rev-vdW-DF2//r²SCAN+rVV10 gives the reaction HF(g) → F(surface) + 1/2 H2(g) on Ru(0001) precovered with 1/4 ML O in hcp hollow sites (2×2) after adsorption of 15.9 F atoms per nm² (1.01 nm^2 surface supercell) (remark: r2SCAN+rVV10 missed its lab check; a rebuilt layer, which a real surface needn't reach) a mean reaction energy (from zero up to this coverage) of 0.35 eV.

LAK on r²SCAN geometries gives an In atom (bonded to 6 O; to 5 O without the defect; 2.76 Å from the defect) at interstitial H (charge -1; as a hydroxyl; nearest metals Zn at 2.5 Å, Ga at 2.6 Å, In at 2.8 Å, In at 2.9 Å and In at 3.0 Å) in amorphous In-Ga-Zn-O (In:Ga:Zn = 2:3:1) (remark: such values missed their lab check, which had only other elements; a learned potential made the glass; metals trap two of the electrons, and in HSE06 such forms are almost never as stable as charge +1; includes a lasting rearrangement of the glass) a quadrupole coupling C_Q of ¹¹⁵In of -111 MHz.